Calculations on Ba16GeO17 (P1, No. 1) with r2SCAN+rVV10 yield a magnetization M of 0.0 μB per atom.
With r2SCAN, we obtain for Rb4SnO4 (P212121) a magnetization M of 0.0 μB per atom.
Calculations on CoRh2O4 (Pnma) with r2SCAN+U yield a magnetization M of 0.0 μB per atom.
With r2SCAN+U, we obtain for Cs6FeMnO6 (P2_1, No. 4) (remark: the magnetic order is undecided) a magnetization M of 0.1 μB per atom.
With r2SCAN+U, we obtain for LaCu2O4 (C2/m) a magnetization M of 0.0 μB per atom.
Calculations on Ge5Si (C222_1, No. 20) with r2SCANh yield a magnetization M of 0.0 μB per atom.
Calculations on F10Si3 (C2, No. 5) with HSE06 yield a magnetization M of 0.0 μB per atom.
With r2SCAN, we obtain for Na2Li10Sn3Sb (P4/mmm) a magnetization M of 0.0 μB per atom.
With r2SCAN+D4, we obtain for Br2CdSb2 (R-3m, No. 166) a magnetization M of 0.0 μB per atom.
Calculations on Ba6PdPt2 (P-3m1, No. 164) with r2SCAN+rVV10 yield a magnetization M of 0.0 μB per atom.
With r2SCAN+rVV10, we obtain for CaGe5(P2Se6)3 (P1) a magnetization M of 0.0 μB per atom.
With r2SCAN, we obtain for Be5CoNi3 (Cmmm, No. 65) a magnetization M of 0.0 μB per atom.
With r2SCAN, we obtain for TaCuSi (I4/mmm) a magnetization M of 0.0 μB per atom.
With r2SCANh, we obtain for O6PoTi2 (C2/m, No. 12) a magnetization M of 0.0 μB per atom.
Calculations on AgNbS2 (P6_3/mmc, No. 194) with r2SCAN+rVV10 yield a magnetization M of 0.0 μB per atom.
Calculations on In8Pb2Sn (P-3m1, No. 164) with r2SCAN yield a magnetization M of 0.0 μB per atom.
With r2SCAN+D4, we obtain for Bi2CdSe4 (R-3m, No. 166) a magnetization M of 0.0 μB per atom.
Calculations on AsCuLi (F-43m, No. 216) with PBEsol yield a magnetization M of 0.0 μB per atom.
With r2SCAN+rVV10, we obtain for CuGa2Li (Fm-3m, No. 225) a magnetization M of 0.0 μB per atom.
Calculations on AgAl4Cs3O8 (P-1, No. 2) with PBEsol yield a magnetization M of 0.0 μB per atom.
With r2SCAN, we obtain for CdIn2SiTe4 (I-42m, No. 121) a magnetization M of 0.0 μB per atom.
With r2SCAN+U, we obtain for O4RuW (Cmmm, No. 65) a magnetization M of 0.0 μB per atom.
With r2SCANh, we obtain for ordered Ga0.5Al1.5O3 (R-3, No. 148) a magnetization M of 0.0 μB per atom.
Calculations on Cs2Ga2TaO5(AsO4) (P21/m) with r2SCAN yield a magnetization M of 0.0 μB per atom.
Calculations on ScIn17N18 (R3m) with r2SCAN+rVV10 yield a magnetization M of 0.0 μB per atom.
With r2SCAN, we obtain for B6MgSc2 (Pbam, No. 55) a magnetization M of 0.0 μB per atom.
Calculations on AuNaO2 (P2_1/c, No. 14) with r2SCAN yield a magnetization M of 0.0 μB per atom.
With r2SCAN, we obtain for Ag4GaPt2 (I4/mmm, No. 139) a magnetization M of 0.0 μB per atom.
With rev-vdW-DF2, we obtain for FTl (P-3m1, No. 164) a magnetization M of 0.0 μB per atom.
With r2SCAN+rVV10, we obtain for Ba2IP (R-3m, No. 166) a magnetization M of 0.0 μB per atom.
With r2SCAN, we obtain for HMg2N7Zr6 (Fm-3m, No. 225) a magnetization M of 0.0 μB per atom.
With r2SCAN+rVV10, we obtain for AlF6MgNO (Ima2, No. 46) a magnetization M of 0.0 μB per atom.